Calculated properties

Ti5Ru (P4/mmm), (110) surface, 8.5 Å film by DFT (r2SCAN) => surface formation energy 1.93 J/m²